First-principles data

Crystal & Method & Remark & Result \\
\hline
ML PbI2/Ti(10-10) & r²SCAN+rVV10 with HSE06 band edges & the sheet didn't stay whole; this method failed a lab check: a barrier's change between two contacts, against spectra & Schottky barrier Φ_p 1.89 eV \\
AlPt/SiO2 & r²SCAN with HSE06 band edges & a learned potential made the glass; doubtful & Schottky barrier Φ_p 5.29 eV \\
Ni3Cu/Al2O3 & r²SCAN with HSE06 band edges & a learned potential made the glass; doubtful & Schottky barrier Φ_p 3.96 eV \\
BaTa/ZrO2 & r²SCAN with HSE06 band edges & a learned potential made the glass; doubtful & Schottky barrier Φ_p 4.41 eV \\
amorphous Ti0.9Ga0.1O1.95 on GaN & r²SCAN with hybrid band edges & a learned potential made the glass & band offset VBM(GaN) − VBM(Ti0.9Ga0.1O1.95) 0.884 eV \\
rhombohedral Ni3Se2(10-11)/tetragonal Pb2ZrTiO6(110) [perovskite (100)] contact & r²SCAN+rVV10 with HSE06 band edges & this method failed a lab check: a barrier's change between two metals on one substrate & Schottky barrier Φ_p 2.34 eV \\
AlIn/Al2O3 & r²SCAN with HSE06 band edges & a learned potential made the glass; doubtful & Schottky barrier Φ_p 4.48 eV \\
Re3Y/Al2O3 & r²SCAN with HSE06 band edges & a learned potential made the glass; doubtful & Schottky barrier Φ_p 4.92 eV \\
Rh3Al on amorphous HfO2 & r²SCAN with HSE06 band edges & a learned potential made the glass; doubtful & Schottky barrier Φ_p 3.35 eV \\
GaN/Al0.6P0.4O1.9 interface & r²SCAN with hybrid band edges & a learned potential made the glass & band offset VBM(GaN) − VBM(Al0.6P0.4O1.9) 1.64 eV \\
Ti3Sc/Al2O3 & r²SCAN with HSE06 band edges & a learned potential made the glass; doubtful & Schottky barrier Φ_p 4.78 eV \\
MgTi/SiO2 & r²SCAN with HSE06 band edges & a learned potential made the glass; doubtful & Schottky barrier Φ_p 5.93 eV \\
TiSi2(010) (Cmcm)/cubic CsPbCl3(100) contact & r²SCAN+rVV10 with HSE06 band edges & this method failed a lab check: a barrier's change between two metals on one substrate & Schottky barrier Φ_p 1.02 eV \\
PtSi/Al2O3 & r²SCAN with HSE06 band edges & a learned potential made the glass; doubtful & Schottky barrier Φ_p 3.88 eV \\
amorphous Ho0.7Si0.3O1.41N0.16 on GaN & r²SCAN with hybrid band edges & a learned potential made the glass; 4f levels left out & band offset VBM(GaN) − VBM(Ho0.7Si0.3O1.41N0.16) 0.602 eV \\
4H-SiC/Ho0.7Si0.3O1.65 interface & r²SCAN with hybrid band edges & a learned potential made the glass; 4f levels left out & band offset VBM(4H-SiC) − VBM(Ho0.7Si0.3O1.65) 2.19 eV \\